1. zinc-blende CdTe, Cu_Cd, total magnetic moment 1 μB for q = 0 and 0 μB for q = -1: HSE06 (remark: such barriers missed their lab check, and real ones can be far lower) classical barrier for electron capture at charge state 0 (configuration-coordinate diagram) 1.80 eV
2. alpha-Al2O3 (R-3c), interstitial Cu, net spin 1 μB at charge +2 and 0 μB at charge +1: HSE06 (remark: such barriers missed their lab check, and real ones can be far lower) classical barrier for electron capture at charge state +2 (configuration-coordinate diagram) 2.44 eV, ΔE_b for e⁻ capture (Marcus), initial charge state +2 2.43 eV, Marcus activation energy for hole capture by the defect in charge state +1 0.30 eV
3. B1 MgO, N_O, total magnetic moment 1 μB for q = +2 and 2 μB for q = +1: HISS (remark: one charge is never the lowest (negative U); a lower electronic state was found; one vibration describes it poorly; the carrier moves to other atoms on the way, and a lower barrier may exist; such barriers missed their lab check, and real ones can be far lower) classical barrier for electron capture at charge state +2 (configuration-coordinate diagram) 0.33 eV
4. β-Si₃N₄, Va_N–C_Si complex, N site surrounded by 3 Si atoms averaging 1.74 Å away, m_tot(q = -2) = 1 μB, m_tot(q = -3) = 0 μB, q = -2 not in its ground-state configuration: HISS (remark: it has rearranged away from the named sites; the same atoms are lower as another defect; such barriers missed their lab check, and real ones can be far lower) classical barrier for electron capture at charge state -2 (configuration-coordinate diagram) 0.75 eV, ΔE_b for e⁻ capture (Marcus), initial charge state -2 0.20 eV, Marcus activation energy for hole capture by the defect in charge state -3 1.86 eV
5. wurtzite AlN (P63mc), S on N's site next to a vacancy of Al, net spin 3 μB at charge +1 and 2 μB at charge 0: r2SCAN (remark: the spin is unsure; from an extrapolated curve; such barriers missed their lab check, and real ones can be far lower) classical thermal barrier for hole capture from the 1D configuration-coordinate model, starting charge state 0 0.06 eV
6. beta-Ga₂O₃, Ir_Ga, Ga site type: 6 × O at mean 2.00 Å, spin polarization 1 μB at q = +1 and 0 μB at q = 0: DD-r²SCAN (remark: the host also self-traps holes; from an extrapolated curve; such barriers missed their lab check, and real ones can be far lower) classical thermal barrier for hole capture from the 1D configuration-coordinate model, starting charge state 0 1.48 eV
7. HfZrO₄ (hafnium zirconium oxide) (Pc, #7), Hᵢ–Y_Zr complex, total magnetization (μB): 1 for q = -1, 0 for q = -2, metastable minimum for q = -1: DD-r²SCAN (remark: one charge is never the lowest (negative U); the host also self-traps holes; such barriers missed their lab check, and real ones can be far lower) classical thermal barrier for hole capture from the 1D configuration-coordinate model, starting charge state -2 0.30 eV, Marcus activation energy for hole capture by the defect in charge state -2 0.04 eV
8. cubic BAs (F-43m, #216), Hᵢ, total magnetization (μB): 1 for q = 0, 0 for q = -1, metastable minimum for q = 0: DD-r²SCAN (remark: from an extrapolated curve; such barriers missed their lab check, and real ones can be far lower) classical barrier for electron capture at charge state 0 (configuration-coordinate diagram) 1.10 eV